Q: What does r2SCAN give for HfRhIn (space group Cmcm)?
A: The unscreened Drude ħω_p is 3.18 eV, the minimum unscreened plasma energy over polarizations is 2.92 eV, the position of the lowest plasmon resonance is 13.71 eV, the plasmonic quality factor −ε1/ε2 at 633 nm is 0.01, the total solar absorptance of an opaque surface is 44 % and the T_lum (film thickness 10 nm) is 25 %.

Q: What does r2SCAN give for Ru2AlSi (space group Fm-3m)?
A: The unscreened Drude ħω_p is 6.74 eV, the position of the lowest plasmon resonance is 1.74 eV, the width of the transparent window on the high-energy side of the plasmon is 0.00 eV, the total solar absorptance of an opaque surface is 43 %, the T_lum (film thickness 10 nm) is 52 % and the average interband ε₂ between 800 and 2500 nm is 2.2.

Task: estimate the r2SCAN result for CoPt2S4 (space group Imma, orthorhombic).
Answer: unscreened Drude ħω_p 2.88 eV, minimum unscreened plasma energy over polarizations 2.67 eV, position of the lowest plasmon resonance 0.73 eV, width of the transparent window on the high-energy side of the plasmon 0.00 eV, total solar absorptance of an opaque surface 51 % and T_lum (film thickness 10 nm) 24 %

Task: estimate the r2SCAN result for La3RuAl3Sn2 (space group P-62m, hexagonal).
Answer: unscreened Drude ħω_p 2.41 eV, position of the lowest plasmon resonance 13.28 eV, total solar absorptance of an opaque surface 50 %, T_lum (film thickness 10 nm) 20 %, spectral width of the indefinite-permittivity range 0.00 eV and average interband ε₂ between 800 and 2500 nm 21

Task: estimate the r2SCAN result for Ti3Cr2Si3 (space group P63/mcm, hexagonal).
Answer: unscreened Drude ħω_p 2.53 eV, minimum unscreened plasma energy over polarizations 1.20 eV, position of the lowest plasmon resonance 19.63 eV, total solar absorptance of an opaque surface 44 %, T_lum (film thickness 10 nm) 19 % and spectral width of the indefinite-permittivity range 0.00 eV

Q: What does r2SCAN give for ordered YAs0.8P0.2 (space group I4/m, tetragonal)?
A: The unscreened Drude ħω_p is 1.74 eV, the position of the lowest plasmon resonance is 10.87 eV, the total solar absorptance of an opaque surface is 63 %, the T_lum (film thickness 10 nm) is 40 %, the spectral width of the indefinite-permittivity range is 0.00 eV and the average interband ε₂ between 800 and 2500 nm is 5.8.

Task: estimate the r2SCAN result for Sr2Pd4InSn3 (space group P-4m2, tetragonal).
Answer: unscreened Drude ħω_p 4.84 eV, minimum unscreened plasma energy over polarizations 3.94 eV, position of the lowest plasmon resonance 11.72 eV, plasmonic quality factor −ε1/ε2 at 633 nm 1.2, total solar absorptance of an opaque surface 32 % and T_lum (film thickness 10 nm) 45 %

Task: estimate the r2SCAN result for ScVRu2 (space group Fm-3m, cubic).
Answer: unscreened Drude ħω_p 3.06 eV, position of the lowest plasmon resonance 10.78 eV, total solar absorptance of an opaque surface 38 %, T_lum (film thickness 10 nm) 13 % and average interband ε₂ between 800 and 2500 nm 43